Simulation summary

Q: What does PBEsol on r2SCAN+rVV10 geometries give for perovskite BaTiO3 with 2 K for Ba and 2 Nb for Ti in 8 formula units (one quasi-random cell, stress-free, space group Cm, pseudocubic axes a ≤ b ≤ c) (remark: not checked against measurements)?
A: The mean Born effective charge of K along a is 1.20 e, the mean Born effective charge of K along b is 1.20 e, the mean Born effective charge of K along c is 1.19 e, the mean Born effective charge of Ba along a is 2.75 e, the mean Born effective charge of Ba along b is 2.75 e and the mean Born effective charge of Ba along c is 2.83 e.